Within PW91, tetragonal silver rhenium sulfide AgReS4 in I4_1/amd, tetragonal (remark: doubtful: it includes the strain energy of another functional's geometry) is found to have a formation energy of -0.04 eV per atom.
orthorhombic ordered Zr0.5Ti0.5O2 in Pmn2_1, orthorhombic (ε_biax = +1.6% in the (010) plane, all other strains zero) was studied in GGA-PBEsol, where its mean distance to the nearest neighbour equals 1.903 Å, its shortest distance from Ti to its first shell of neighbours equals 1.807 Å and its longest distance from Ti to its first shell of neighbours equals 2.030 Å.
Within SevenNet-l3i5 (machine-learned potential), trigonal hafnium tantalum aluminum carbide Hf3Ta3Al6C10 in P-3m1, trigonal is found to have an elastic constant C44 of 116.4 GPa, a Poisson's ratio (Hill average) of 0.272, a longitudinal speed of sound in a polycrystal of 6.413 km/s, a transverse speed of sound in a polycrystal of 3.589 km/s and an elastic Debye temperature of 525.1 K.
Within GGA-PBEsol, B6N5P in Cm is found to have a longitudinal speed of sound in a polycrystal of 14.48 km/s, a transverse speed of sound in a polycrystal of 9.344 km/s and an elastic Debye temperature of 1614 K.